First-principles data

Task: estimate the r2SCAN result for the (110) face of MnRuNiAl [F4̄3m, #216] (4.1 Å thick).
Answer: mean distance to the nearest neighbour 2.477 Å, distance between the film's outermost nuclei 2.243 Å and shortest distance between two atoms 2.462 Å

Task: estimate the r2SCAN result for the (110) face of Sc₂ZrZn [P4/mmm, #123] (6.8 Å thick).
Answer: mean distance to the nearest neighbour 2.891 Å, distance between the film's outermost nuclei 4.479 Å and shortest distance between two atoms 2.846 Å

Q: What does HSE06 give for the (001) face of lithium peroxide [Pnma, #62] (9.2 Å thick)?
A: The mean distance to the nearest neighbour is 1.702 Å, the distance between the film's outermost nuclei is 7.496 Å and the shortest distance between two atoms is 1.464 Å.

Q: What does r2SCAN give for the (101̄0) face of BaRh₂Sn [P6₃/mmc, #194] (11.8 Å thick)?
A: The mean distance to the nearest neighbour is 2.741 Å, the distance between the film's outermost nuclei is 10.38 Å and the shortest distance between two atoms is 2.586 Å.

Task: estimate the r2SCAN result for the (110) face of cubic dicalcium stannide (10.6 Å thick).
Answer: mean distance to the nearest neighbour 3.198 Å, distance between the film's outermost nuclei 7.836 Å and shortest distance between two atoms 3.183 Å

Task: estimate the r2SCAN result for the (100) face of TaVSi [P4/nmm, #129] (8.8 Å thick).
Answer: mean distance to the nearest neighbour 2.518 Å, distance between the film's outermost nuclei 7.314 Å and shortest distance between two atoms 2.466 Å

Task: estimate the r2SCAN result for the (010) face of Sc₂PtSn [P2₁/m, #11] (4.4 Å thick).
Answer: mean distance to the nearest neighbour 2.658 Å, distance between the film's outermost nuclei 2.924 Å and shortest distance between two atoms 2.540 Å

Q: What does r2SCAN give for the (100) face of BaRhPtIn₂ [P4/nmm, #129] (7.0 Å thick)?
A: The mean distance to the nearest neighbour is 2.768 Å, the distance between the film's outermost nuclei is 4.984 Å and the shortest distance between two atoms is 2.557 Å.

Task: estimate the PBEsol result for the (100) surface of IrO2 [P42/mnm] (4.5 Å film).
Answer: mean distance to the nearest neighbour 1.950 Å, distance between the film's outermost nuclei 4.056 Å and shortest distance between two atoms 1.948 Å

Q: What does r2SCAN give for the (010) surface of La3Ni4Si2 [C2/m] (8.0 Å film)?
A: The mean distance to the nearest neighbour is 2.439 Å, the distance between the film's outermost nuclei is 6.206 Å and the shortest distance between two atoms is 2.188 Å.

Q: What does HSE06 give for the (112̄0) face of Cs₂PdTeO₆ [P3̄m1, #164] (9.6 Å thick)?
A: The mean distance to the nearest neighbour is 2.170 Å, the distance between the film's outermost nuclei is 8.885 Å and the shortest distance between two atoms is 1.914 Å.

Q: What does r2SCAN give for the (112̄0) face of Ta₂NbCN₂ [P3m1, #156] (4.4 Å thick)?
A: The mean distance to the nearest neighbour is 2.093 Å, the distance between the film's outermost nuclei is 2.832 Å and the shortest distance between two atoms is 2.023 Å.

Q: What does r2SCAN give for the (001) surface of Mn2CuAs2O8 [P-1] (12.3 Å film)?
A: The mean distance to the nearest neighbour is 1.759 Å, the distance between the film's outermost nuclei is 11.12 Å and the shortest distance between two atoms is 1.667 Å.

Task: estimate the r2SCAN result for the (100) surface of stannite Cu2HgGeS4 [I-42m] (10.9 Å film).
Answer: mean distance to the nearest neighbour 2.321 Å, distance between the film's outermost nuclei 11.16 Å and shortest distance between two atoms 2.168 Å

Q: What does PBEsol give for the (100) face of InAlSe₂ [P1̄, #2] (14.8 Å thick)?
A: The mean distance to the nearest neighbour is 2.522 Å, the distance between the film's outermost nuclei is 13.48 Å and the shortest distance between two atoms is 2.265 Å.

Task: estimate the r2SCAN result for the (101) face of Mg₄HfAg₅ [P4/mmm, #123] (12.5 Å thick).
Answer: mean distance to the nearest neighbour 2.828 Å, distance between the film's outermost nuclei 12.28 Å and shortest distance between two atoms 2.776 Å

Q: What does HSE06 give for the (010) face of K₅AuCl₄ [C2/m, #12] (6.7 Å thick)?
A: The mean distance to the nearest neighbour is 3.137 Å, the distance between the film's outermost nuclei is 5.051 Å and the shortest distance between two atoms is 3.099 Å.

Task: estimate the PBEsol result for a (001) film of ScTi3 (about 9 Å thick ({0001} on the underlying hexagonal axes), with Y for the outermost Sc).
Answer: mean distance to the nearest neighbour 2.741 Å, height between the outermost atoms 8.348 Å and distance from a replaced site to the nearest atom of the rest of the film 3.061 Å

Task: estimate the r2SCAN result for the (010) face of Ta₄Pd [Fmmm, #69] (9.0 Å thick).
Answer: mean distance to the nearest neighbour 2.766 Å, distance between the film's outermost nuclei 6.739 Å and shortest distance between two atoms 2.727 Å

Task: estimate the r2SCAN result for the (010) surface of IrAl3 [Cmcm] (9.5 Å film).
Answer: mean distance to the nearest neighbour 2.550 Å, distance between the film's outermost nuclei 8.339 Å and shortest distance between two atoms 2.515 Å

Task: estimate the PBEsol result for a slab cut parallel to the (001) plane of CaZnSn (~8 Å thick, indexed on the ordered crystal's axes, outermost Ca replaced by Cd).
Answer: mean distance to the nearest neighbour 2.729 Å, height between the outermost atoms 5.948 Å and distance from a replaced site to the nearest atom of the rest of the film 2.729 Å

Task: estimate the PBEsol result for the (001) face of NaCl-type neptunium nitride (19.2 Å thick).
Answer: mean distance to the nearest neighbour 2.365 Å, distance between the film's outermost nuclei 16.69 Å and shortest distance between two atoms 2.298 Å

Q: What does r2SCAN give for the (110) face of Ta₃In [P4/mmm, #123] (7.2 Å thick)?
A: The mean distance to the nearest neighbour is 2.811 Å, the distance between the film's outermost nuclei is 5.559 Å and the shortest distance between two atoms is 2.740 Å.

Q: What does r2SCAN give for the (110) face of VHfTaC₃ [I4mm, #107] (4.4 Å thick)?
A: The mean distance to the nearest neighbour is 2.094 Å, the distance between the film's outermost nuclei is 2.284 Å and the shortest distance between two atoms is 1.972 Å.

Q: What does r2SCAN give for the (001) surface of Ta2Rh2In [I4/mmm] (8.4 Å film)?
A: The mean distance to the nearest neighbour is 2.660 Å, the distance between the film's outermost nuclei is 6.550 Å and the shortest distance between two atoms is 2.589 Å.

Task: estimate the r2SCAN result for the (101̄0) face of Hf₅MoN₆ [P6̄2m, #189] (13.8 Å thick).
Answer: mean distance to the nearest neighbour 2.183 Å, distance between the film's outermost nuclei 12.24 Å and shortest distance between two atoms 2.047 Å

Task: estimate the HSE06 result for the (100) face of Tl₂MnSnTe₄ [I4̄2m, #121] (4.2 Å thick) (remark: not the ground state).
Answer: mean distance to the nearest neighbour 2.973 Å, distance between the film's outermost nuclei 2.880 Å and shortest distance between two atoms 2.768 Å

Task: estimate the PBEsol result for a (100) film of Ta3V2C5 (about 9 Å thick ({211} on the underlying cubic axes), with Hf for the outermost Ta).
Answer: mean distance to the nearest neighbour 2.053 Å, height between the outermost atoms 7.811 Å and distance from a replaced site to the nearest atom of the rest of the film 2.071 Å

Q: What does r2SCAN give for the (001) surface of HgPb2Br4 [C2/m] (21.7 Å film)?
A: The mean distance to the nearest neighbour is 3.023 Å, the distance between the film's outermost nuclei is 22.59 Å and the shortest distance between two atoms is 2.930 Å.

Q: What does PBEsol give for the (110) face of IrGe [Pnma, #62] (9.0 Å thick)?
A: The mean distance to the nearest neighbour is 2.422 Å, the distance between the film's outermost nuclei is 8.242 Å and the shortest distance between two atoms is 2.375 Å.

Task: estimate the HSE06 result for the (112̄0) face of dipotassium ditelluride [P6₃/mmc, #194] (5.6 Å thick).
Answer: mean distance to the nearest neighbour 3.091 Å, distance between the film's outermost nuclei 3.172 Å and shortest distance between two atoms 2.793 Å

Task: estimate the r2SCAN result for the (100) face of BiAlO₃ [Pnma, #62] (8.1 Å thick).
Answer: mean distance to the nearest neighbour 1.941 Å, distance between the film's outermost nuclei 7.432 Å and shortest distance between two atoms 1.807 Å